{"formula": "cubic NaClO3", "xc": "HSEsol", "high-frequency relative permittivity": 2.26, "observed": "electronic permittivity = 2.26 (square of refractive index, labelled sodium D line)"}
{"formula": "ZnAl2O4 spinel", "sg": "Fd-3m", "xc": "PBEsol", "formation enthalpy [eV per atom]": -2.69, "observed": "formation enthalpy = -2071 kJ/mol (298 K)"}
{"formula": "rocksalt SrO", "sg": "Fm-3m, No. 225", "xc": "PET-OMat (a learned potential that was trained on PBE), at its own relaxed structure and not DFT's", "formation enthalpy [eV per atom]": -2.73, "observed": "formation enthalpy = -141.1 kcal/mol (NaCl type)"}
{"formula": "β-pyrochlore CsOs2O6", "xc": "r2SCAN0", "spin moment of osmium [μ_B]": 1.07}